{"compound": "CaPdAs2O6", "space_group": "R3", "method": "r2SCAN", "bulk modulus B [GPa]": 74}